First-principles data

| crystal | space group | case | experiment | functional | remark | surface energy per unit area [J m-2] |
|---|---|---|---|---|---|---|
| β-iron monoboride | - | (001) slab, 7.9 Å slab | - | DFT-PBE | doubtful: it includes the strain energy of another functional's geometry | 2.78 |
| HfO2 | Pbca | (001) surface, 5.0 Å film | - | DFT-PBEsol | - | 1.71 |
| B20 RhSn | - | (001) slab, 7.7 Å slab | - | PET-OMat-S (machine-learned potential) | - | 0.93 |
| Na2LiSn | P63/mmc, #194 | (10-10) slab, 13.0 Å slab | - | DFT-PBE | - | 0.48 |
| Fe2CoPd | Cmcm, #63 | (001) slab, 4.0 Å slab | - | DFT-PBEsol | - | 2.10 |
| Cd2ZnTe3 | I-4m2, #119 | (100) slab, 4.6 Å slab | - | PBE+D3(BJ) | doubtful: it includes the strain energy of another functional's geometry | 0.37 |
| TiNiGe2 | Pmn21, #31 | (100) slab, 5.8 Å slab | - | PET-OMat-S (machine-learned potential) | - | 1.09 |
| ordered Mg0.4Zn0.6Te | Imm2, #44 | (100) slab, 8.8 Å slab | - | PET-MAD-S 1.6 (machine-learned potential) | - | 0.35 |
| wolframite InTaO4 | P2/c | (001) surface, 7.8 Å film | - | DFT-PBE | - | 1.27 |
| PbSnSeTe | R3m, #160 | (11-20) slab, 6.6 Å slab | - | PET-OMAD-S (machine-learned potential) | - | 0.48 |
| AlBN2 | P3m1, #156 | (11-20) slab, 7.2 Å slab | - | PET-OMAD-S (machine-learned potential) | - | 1.10 |
| PdSbSe | P213, #198 | (001) slab, 9.5 Å slab | - | DFT-PBEsol | - | 0.57 |
| ordered NiGe0.5Si0.5 | Pmc21, #26 | (010) slab, 17.2 Å slab | - | DFT-PBEsol | doubtful: it includes the strain energy of another functional's geometry | 2.20 |
| cuprostibite (dicopper antimonide) | - | (001) slab, 18.5 Å slab | - | DFT-PBE | - | 0.41 |
| Ge2N2O | Cmc21 | (010) surface, 11.7 Å film | - | DFT-PBE | - | 1.44 |
| cristobalite silicon dioxide | P41212, #92 | (100) slab, 5.0 Å slab | SiO2 (phase not stated): mean surface energy = 0.287 J/m² (surface free energy in vacuo) | MS2 | doubtful: it includes the strain energy of another functional's geometry | 0.79 |